DFT results

[r2SCAN] Sn2Au4K (I-4c2): mass density = 10.68 g/cm^3, decomposition energy (negative if stable) = 23 meV/atom, cohesive energy = 3.24 eV per atom, DOS at the Fermi level = 0.30 per eV per atom
[r2SCAN+rVV10] Hg2Li2K4S5 (Fmm2): mass density = 3.54 g/cm^3, cohesive energy = 2.88 eV per atom
[r2SCAN+U] CrAlCl6 (R3): mass density = 2.57 g/cm^3, decomposition energy (negative if stable) = -3 meV/atom
[r2SCAN] BeSi2P2 (I41/amd): mass density = 2.42 g/cm^3, decomposition energy (negative if stable) = 47 meV/atom, cohesive energy = 4.30 eV per atom